First-principles data

- ordered Hf0.5Zr0.5O2 [Pc], vacancy–Mg defect pair (V_O–Mg_Hf), polar orthorhombic phase, alternating Hf/Zr (001) layers, charge state -1, S = 1/2, O site coordinated by 2 Hf and 1 Zr (average distance 2.11 Å), approximately C1 symmetry: PBEsol on HSE06 geometries total hafnium spin population 0.19 electrons, total magnesium spin population 0.11 electrons, total oxygen spin population 0.36 electrons, total zirconium spin population 0.34 electrons
- m-HfO2, Zr–N defect pair (Zr_Hf–N_O), +2 charge state, spin-1/2, at the O site with 3 Hf neighbors at an average distance of 2.08 Å, near-C1 symmetry: DD-PBE0 on HSE06 geometries total hafnium spin population 0.01 electrons, total nitrogen spin population 0.77 electrons, total oxygen spin population 0.22 electrons, total zirconium spin population -0.01 electrons